| compound | symmetry | system | functional | remark | result |
|---|---|---|---|---|---|
| BaPtBiO₆ | P312, No. 149 | neutral interstitial Cu, 27-atom supercell | DFT (LDA) | - | density of electronic states g(E) within roughly 0.4 eV on either side of the Fermi level 0.368 states/eV per atom |
| AgInBi | Immm | (001) surface, 11.7 Å film | DFT (LDA) | doubtful: it includes the strain energy of another functional's geometry | specific surface energy 0.85 J/m^2 |
| Au₅Zn₂Ga₂ | - | (001)-cut slab, about 10 Å thick, orientation given in the ordered crystal's axes, with platinum in place of the outermost gold | BEEF-vdW | - | workfunction 4.46 eV |
| RbTlIn2Cl4 | P2/m | - | mBEEF | - | conduction-band effective mass 0.48 m_e |
| Sr₂ZnPAs(100) | P2₁/m, No. 11 | slab thickness = 7.0 Å | DFT-r2SCAN | - | calculated E_gap 0.74 eV |
| TiSnS₄(110) | Imma, No. 74 | slab thickness = 7.5 Å | DFT-r2SCAN | - | electron affinity (EA) 5.51 eV |
| Ca₄RhAu₃ | R3̄m, No. 166 | neutral Au vacancy defect (8-fold site), 32-atom supercell | mTASK | - | density of electronic states g(E) within roughly 0.4 eV on either side of the Fermi level 0.420 states/eV per atom |
| InGaSSe | R3m, No. 160 | neutral In vacancy defect (next to 1 Ga and 3 S), 32-atom supercell | r2SCAN+D3(BJ) | - | M_tot per cell 0.991 Bohr magnetons; largest local spin magnetic moment μ_spin 0.138 Bohr magnetons |
| CaAlSiH(112̄0) | P3m1, No. 156 | slab thickness = 4.1 Å | PET-MAD-S 1.6 (machine-learned potential) | - | specific surface energy 1.03 J/m^2 |
| Ti₂HgBr₄(010) | C2/m, No. 12 | slab thickness = 3.4 Å | HISS | - | electron affinity (EA) 2.49 eV |
| Hf3Zn2 | P4/mmm | - | MVS | - | density of electronic states g(E) within roughly 0.2 eV on either side of the Fermi level 0.479 states/eV per atom |
| Ta₂RuAl₃ | P6₃/mmc, No. 194 | neutral Ru vacancy defect, 36-atom supercell | DFT-r2SCAN | - | mean radial displacement of the defect's first coordination shell (positive outward) -0.111 angstrom; max. displacement of host atoms 0.136 angstrom |
| BaAuSn₃(100) | I4mm, No. 107 | slab thickness = 10.0 Å | mBEEF | doubtful | density of electronic states g(E) within roughly 0.2 eV on either side of the Fermi level 0.310 states/eV per atom |
| Ag3NO3Se | R3c | Bi substituting for Se, 1 in 4 | DFT (LDA) | doubtful | M_tot per cell 0.000 Bohr magnetons; largest local spin magnetic moment μ_spin 0.000 Bohr magnetons |
| ScTa₆Nb₂ | Immm, No. 71 | - | DFT-r2SCAN | - | V/N 18.5 Å3/atom |
| FeAl₆ | Cmcm, No. 63 | Hf dopant on an Al site (site 2 of 3), substitution level 1/24 | MACE-MPA-0 (machine-learned potential) | - | substitution energy E_sub -0.21 eV |
| FeRh₅Ga₄(110) | P4/mmm, No. 123 | slab thickness = 4.2 Å | DFT-PBEsol | - | net magnetization 0.42 Bohr magnetons per atom |
| Ti₂HfCN₂ | P3̄m1, No. 164 | - | HSE03 | - | bulk modulus 282 GPa |
| Ta₂GaC MAX phase | P6₃/mmc, No. 194 | Pd dopant on a Ta site, substitution level 1/16 | PET-MAD-S 1.6 (machine-learned potential) | - | substitution energy E_sub 1.96 eV |
| IrPdCo2Si2 | P4mm | - | DFT (LDA) | doubtful | V/N 12.0 Å3/atom |
| Ni₅CuAl₄ | P4/mmm, No. 123 | - | DFT-HSE06 | - | calculated E_gap 0.00 eV |
| YAg₇Al₅ | C2, No. 5 | neutral antisite Ag on the Al sublattice (site 1 of 3), vs. pure elements, 26 atoms/cell | AM05 | doubtful: it includes the strain energy of another functional's geometry | defect formation enthalpy ΔHf -0.06 eV |
| Y3Au2Zn | P4/mmm | (110) surface, 10.1 Å film | DFT-HSE06 | - | calculated E_gap 0.00 eV |
| ordered Cd₀.₈₇₅Zn₀.₁₂₅S | Imm2, No. 44 | - | DFT-r2SCAN | - | cell length a 7.724 angstrom; lattice parameter b 10.75 angstrom; lattice constant c 7.738 angstrom |
| Hf₃ZrN₄O₂ | Amm2, No. 38 | - | MACE-MPA-0 (machine-learned potential) | - | bulk modulus 127 GPa |
| Ir₆Rh₆TiAl₃ | Fmm2, No. 42 | - | DFT-r2SCAN | - | density of electronic states g(E) within roughly 0.4 eV on either side of the Fermi level 0.835 states/eV per atom; ΔE_mix vs. Pmmm Ir₃Rh₃Al₂ and Pmmm Ir₃Rh₃Ti₂ -9.614 meV atom⁻¹ |
| Co2PtNi3Al6 | P2/m | (100) surface, 18.3 Å film | DFT-PBEsol | - | calculated E_gap 0.00 eV |
| Y₂Sb(100) | P4/nmm, No. 129 | slab thickness = 6.6 Å | DFT (LDA) | doubtful: it includes the strain energy of another functional's geometry | specific surface energy 1.23 J/m^2 |
| cubic double perovskite Sr₂AlNbO₆ | - | Lu dopant on a Sr site, substitution level 1/8 | DFT-PBEsol | doubtful | M_tot per cell 0.135 Bohr magnetons; largest local spin magnetic moment μ_spin 0.023 Bohr magnetons |
| La₈P₃NS₃ | R3̄m, No. 166 | Te dopant on a S site, substitution level 1/6 | BEEF-vdW | - | density of electronic states g(E) within roughly 0.4 eV on either side of the Fermi level 0.669 states/eV per atom |
| NiCu₃(112̄0) | P6̄m2, No. 187 | slab thickness = 3.7 Å | DFT (LDA) | - | density of electronic states g(E) within roughly 0.2 eV on either side of the Fermi level 0.696 states/eV per atom; spin polarization around the Fermi energy -41.88 %; largest local spin magnetic moment μ_spin 0.623 Bohr magnetons |
| Sc₂RuNi(110) | P4/mmm, No. 123 | slab thickness = 9.0 Å | DFT (LDA) | doubtful: it includes the strain energy of another functional's geometry | specific surface energy 2.17 J/m^2 |